AlCuAg (space group F-43m) was studied in DFT-LDA, where its bulk modulus B_0 equals 110 GPa.